Formula	Space group	Functional	B/G	P-wave velocity VP [km s⁻¹]	Shear sound velocity [km s⁻¹]	Average sound velocity [km s⁻¹]	Debye characteristic temperature [K]	Minimum lattice thermal conductivity [W/m·K]
KNa3WO5	C2/m	r2SCAN meta-GGA	2.11	4.60	2.48	2.77	337	0.89
α-Cu2V2O7	-	r2SCAN meta-GGA	2.68	5.49	2.74	3.08	392	1.1